First-principles data

Compound, Symmetry, Method, Result
Au₈BaBi₃, P3m1, r²SCAN, permittivity at 633 nm (ε1) -6.6; permittivity at 633 nm (ε2) 26
InPd₁₄Sb, P4/mmm, r²SCAN, mean Bader basin volume (Pd) 15.5 Å³; mean Bader basin volume (In) 14.2 Å³; mean Bader basin volume (Sb) 16.3 Å³